Computed values

Task: estimate the PW91 result for SnSi₃C₂Ge₂ (No. 35) (under 5 GPa pressure).
Answer: N(E) within ~0.2 eV of E_F 0.195 states/eV per atom

Q: What does PET-OMAD-S+D3(BJ) (machine-learned potential) give for ordered Mo₀.₇₅W₀.₂₅S₂ (No. 44) (+1.5% biaxial (010) strain at constant perpendicular cell length)?
A: The ΔE vs. the undeformed cell is 6.992 meV atom⁻¹ and the mean biaxial stress (tension positive) is 4.432 GPa.